Q: What does HSE06 on r2SCAN geometries give for the recoil ejection of HfF from the surface of amorphous HfO2 with 6.7 OH per nm², then modified (OH replaced by F: 5.0 per nm²) (kick along the outward normal to the group HfF as a whole, which has 3 Hf-O and 2 Hf-F bonds to the surface and whose Hf lies 1.91 Å below the highest atom, 1.19 nm² cell at 0 K) (remark: not checked against measurements; a learned potential made the glass)?
A: The frozen-atom removal energy (to take neutral HfF far away with every atom frozen) is 20.49 eV.